Computed values

HSE06 predicts that a Hf<sub>In</sub> center (site 1 of 5) in In<sub>5</sub>AlAs<sub>2</sub>Sb<sub>4</sub> in Pm (on 1 of 10 sublattice sites) (remark: doubtful: it includes the strain energy of another functional's geometry) has a substitution energy of 1.16 eV.
PBEsol predicts that a Ti<sub>Mo</sub> center (site 3 of 3) in Ta<sub>6</sub>WMo<sub>5</sub> in C2/m (on 1 of 10 sublattice sites) has a substitution energy of 0.44 eV.
SevenNet-0 (machine-learned potential) gives a Cd<sub>Mg</sub> center in Mg<sub>6</sub>Si<sub>2</sub>N in Fm-3m (on 1 of 48 sublattice sites) a substitution energy of 0.27 eV.
HSE06 predicts that Cd substituting for Mg in SrMgAu5 in I-4m2 (1 in 4) has a substitution energy of 0.72 eV.
PBEsol gives a Cl<sub>O</sub> center in Cs<sub>3</sub>IrO<sub>4</sub> in I4/mmm (on 1 of 16 sublattice sites) (remark: doubtful) a substitution energy of 0.00 eV.
r²SCAN predicts that a Nb<sub>Ta</sub> center in TiTa<sub>2</sub>B<sub>4</sub> in Immm (on 1 of 10 sublattice sites) has a substitution energy of 0.06 eV.
SevenNet-l3i5 (machine-learned potential) gives a Bi<sub>Sn</sub> center (site 6 of 7) in Sn<sub>7</sub>Ge<sub>2</sub>Si<sub>5</sub> in Imm2 (on 1 of 14 sublattice sites) a substitution energy of 0.54 eV.
r²SCAN predicts that a Lu<sub>Y</sub> center in delafossite YCuO<sub>2</sub> in R-3m (on 1 of 7 sublattice sites) has a substitution energy of 0.17 eV.
r²SCAN gives a Ga<sub>Nb</sub> center (7-fold site) in Nb<sub>5</sub>Se<sub>4</sub> in I4/m (on 1 of 15 sublattice sites) a substitution energy of 1.86 eV.
PBEsol gives a W<sub>V</sub> center in VIr<sub>6</sub>Rh in P4/mmm (on 1 of 4 sublattice sites) a substitution energy of 0.60 eV.
r²SCAN predicts that Cd substituting for Ag (next to 8 Ag and 4 Ga) in Ag6GaSn in P4/mmm (1 in 24) has a substitution energy of -0.07 eV.
SevenNet-l3i5 (machine-learned potential) gives a Sn<sub>Mg</sub> center in magnesium acetylide in P4<sub>2</sub>/mnm (on 1 of 8 sublattice sites) a substitution energy of 1.65 eV.
PBEsol gives a Ti<sub>Hf</sub> center (14-fold site) in Hf<sub>4</sub>O in Pm-3m (on 1 of 32 sublattice sites) a substitution energy of 0.07 eV.
PET-OMat-S (machine-learned potential) gives a Cl<sub>Se</sub> center (next to 5 Ag and 1 Te) in Ag<sub>4</sub>TeSe<sub>5</sub> in I4/m (on 1 of 15 sublattice sites) a substitution energy of -1.14 eV.
HSE06 gives an In<sub>Pb</sub> center (site 1 of 4) in Pb<sub>7</sub>Se<sub>5</sub>Te<sub>2</sub> in C2/m (on 1 of 21 sublattice sites) (remark: doubtful: it includes the strain energy of another functional's geometry) a substitution energy of 0.76 eV.
HSE06 predicts that an Ag<sub>Cu</sub> center (site 2 of 3) in SrCa<sub>2</sub>Cu<sub>9</sub> in C2/m (on 1 of 27 sublattice sites) has a substitution energy of -0.03 eV.